Calculated properties

Calculations on BN [Fmm2] ((010)-plane biaxial strain: -3.6%) with DFT-LDA yield a strain energy of 87.67 meV/atom and a mean in-plane stress (negative in compression) of -48.32 GPa.
With r2SCAN meta-GGA, we obtain for ScGaO₃ [P6₃/mmc] ((112̄0)-plane biaxial strain: +1.2%) a strain energy of 3.048 meV/atom and a mean in-plane stress (negative in compression) of 3.708 GPa.